First-principles data

At the r2SCAN meta-GGA level, Li2CuVSe4 (space group P-42m) shows a rigidity modulus of 8 GPa and a modulus of elasticity in tension of 19 GPa.
According to r2SCAN meta-GGA, tetragonal FeNi2Pt (space group P4/mmm, #123) has a rigidity modulus of 107 GPa and a modulus of elasticity in tension of 276 GPa.
According to r2SCAN meta-GGA, trigonal Na2CaTi3W3FeCo5As9 (space group P31m, #157) has a rigidity modulus of 55 GPa and a modulus of elasticity in tension of 140 GPa.
At the DFT (PBEsol) level, trigonal PdAuTlPb (space group P3m1, #156) shows a rigidity modulus of 18 GPa and a modulus of elasticity in tension of 51 GPa.
At the r2SCAN meta-GGA level, trigonal CaMgZn4Al4Ge4 (space group P-3m1, #164) shows a rigidity modulus of 45 GPa and a modulus of elasticity in tension of 109 GPa.
According to r2SCAN meta-GGA, wurtzite-derived Zn2PN3 has a rigidity modulus of 105 GPa and a modulus of elasticity in tension of 266 GPa.
At the r2SCAN+U level, rhombohedral Cu3GeTa3O11 (space group R-3c, #167) shows a rigidity modulus of 66 GPa and a modulus of elasticity in tension of 180 GPa.
According to r2SCAN+rVV10, orthorhombic TlTaSe3 (space group Pnma, #62) has a rigidity modulus of 17 GPa and a modulus of elasticity in tension of 44 GPa.
According to r2SCAN+U, monoclinic SrFeP2O7 (space group P21/c, #14) has a rigidity modulus of 39 GPa and a modulus of elasticity in tension of 98 GPa.
According to r2SCAN meta-GGA, monoclinic Si11As4 (space group C2/m, #12) has a rigidity modulus of 43 GPa and a modulus of elasticity in tension of 105 GPa.
At the r2SCAN+U level, AlVO3 (space group R3c) shows a rigidity modulus of 102 GPa and a modulus of elasticity in tension of 267 GPa.
At the r2SCAN+rVV10 level, rhombohedral PrNdTe2 (space group R-3m, #166) shows a rigidity modulus of 25 GPa and a modulus of elasticity in tension of 66 GPa.
At the r2SCAN+rVV10 level, hexagonal InGe3Te (space group P63mc, #186) shows a rigidity modulus of 25 GPa and a modulus of elasticity in tension of 61 GPa.
At the r2SCAN+U level, hexagonal AlHfMo3O8 (space group P63mc, #186) shows a rigidity modulus of 65 GPa and a modulus of elasticity in tension of 173 GPa.
At the r2SCAN+rVV10 level, SrPtSb2 (space group Cmcm) shows a rigidity modulus of 23 GPa and a modulus of elasticity in tension of 62 GPa.
According to r2SCAN meta-GGA, orthorhombic HfV4O12 (space group Pbcn, #60) has a rigidity modulus of 7 GPa and a modulus of elasticity in tension of 15 GPa.
At the r2SCAN meta-GGA level, hexagonal ZrBeGe (space group P63/mmc, #194) shows a rigidity modulus of 112 GPa and a modulus of elasticity in tension of 263 GPa.
At the r2SCAN+rVV10 level, monoclinic Zr(TeO3)2 (space group P21/c, #14) shows a rigidity modulus of 22 GPa and a modulus of elasticity in tension of 57 GPa.
According to r2SCAN+U, monoclinic ZnNi2SeO6 (space group Cm, #8) has a rigidity modulus of 44.9 GPa and a modulus of elasticity in tension of 118 GPa.
According to r2SCAN+rVV10, triclinic HgIn6Te4 (space group P-1, #2) has a rigidity modulus of 12 GPa and a modulus of elasticity in tension of 32 GPa.
According to r2SCAN meta-GGA, monoclinic Ti3O5 (space group C2/m, #12) has a rigidity modulus of 64 GPa and a modulus of elasticity in tension of 173 GPa.
According to r2SCAN meta-GGA, PbSc2Te3Se (space group Pnma) has a rigidity modulus of 24 GPa and a modulus of elasticity in tension of 61 GPa.
At the r2SCAN meta-GGA level, trigonal In3AlSe4 (space group P3m1, #156) shows a rigidity modulus of 12 GPa and a modulus of elasticity in tension of 30 GPa.
According to r2SCAN meta-GGA, Cu11Zn3GeS15 (space group Cm) has a rigidity modulus of 27 GPa and a modulus of elasticity in tension of 75 GPa.
According to r2SCAN meta-GGA, orthorhombic LaHfSi4C2N5 (space group Cmc21, #36) has a rigidity modulus of 138 GPa and a modulus of elasticity in tension of 340 GPa.
According to r2SCAN meta-GGA, triclinic Cs4Al2O4(O2) (space group P-1, #2) has a rigidity modulus of 12 GPa and a modulus of elasticity in tension of 33 GPa.
At the r2SCAN meta-GGA level, orthorhombic SrMg2Si2O7 (space group Cmcm, #63) shows a rigidity modulus of 34 GPa and a modulus of elasticity in tension of 92 GPa.
According to r2SCAN meta-GGA, ordered inverse spinel MgGa2O4 (space group P4122, #91) has a rigidity modulus of 101 GPa and a modulus of elasticity in tension of 259 GPa.
At the r2SCAN meta-GGA level, monoclinic Ra6Hf5TiO18 (space group C2/m, #12) shows a rigidity modulus of 108 GPa and a modulus of elasticity in tension of 267 GPa.
According to r2SCAN meta-GGA, cubic Fe2Al3Si (space group Fd-3m, #227) has a rigidity modulus of 94 GPa and a modulus of elasticity in tension of 229 GPa.
At the r2SCAN+rVV10 level, orthorhombic Ba2CaSb2 (space group Pnma, #62) shows a rigidity modulus of 18 GPa and a modulus of elasticity in tension of 44 GPa.
At the r2SCAN meta-GGA level, MgSnO2F2 (space group Pmma) shows a rigidity modulus of 71 GPa and a modulus of elasticity in tension of 182 GPa.